DFT results

Sr2CaUAs4 (P2/m) was studied in r2SCAN+rVV10, where its EF-referenced center of mass of the occupied As 4p partial DOS equals -1.41 eV.

La4BiSbTe2 (P2/m) was studied in r2SCAN+rVV10, where its EF-referenced center of mass of the occupied Te 5s partial DOS equals -12.12 eV, its number of 5p electrons per tellurium atom in filled states equals 4.4 and its EF-referenced center of mass of the occupied Te 5p partial DOS equals -3.90 eV.

tetragonal Y₂AsSe (I4₁/amd) was studied in r²SCAN, where its EF-referenced center of mass of the occupied Se 4p partial DOS equals -5.04 eV.

monoclinic BiCu₂Se₃ (C2/m) was studied in r2SCAN+rVV10, where its EF-referenced center of mass of the occupied Se 4p partial DOS equals -2.93 eV.

hexagonal HfMnAs₂ (P6̄m2) was studied in r²SCAN, where its EF-referenced center of mass of the occupied As 4p partial DOS equals -3.89 eV.

Within r²SCAN, tetragonal CoGaSn₂Te (P4/mmm) is found to have an EF-referenced center of mass of the occupied Sn 5s partial DOS of -6.96 eV, a number of 5p electrons per tin atom in filled states of 2.2, an EF-referenced center of mass of the occupied Sn 5p partial DOS of -3.48 eV, a number of 5s electrons per tellurium atom in filled states of 1.8, an EF-referenced center of mass of the occupied Te 5s partial DOS of -10.92 eV and a number of 5p electrons per tellurium atom in filled states of 4.4.

monoclinic Y₄AuPTe₂ (P2/m) was studied in r2SCAN+rVV10, where its EF-referenced center of mass of the occupied Te 5s partial DOS equals -12.26 eV, its number of 5p electrons per tellurium atom in filled states equals 4.6 and its EF-referenced center of mass of the occupied Te 5p partial DOS equals -3.85 eV.

Within r2SCAN+rVV10, rhombohedral Y₈CAs₃Se₃ (R3̄m) is found to have an EF-referenced center of mass of the occupied As 4p partial DOS of -3.15 eV, a number of 4p electrons per selenium atom in filled states of 4.6 and an EF-referenced center of mass of the occupied Se 4p partial DOS of -4.82 eV.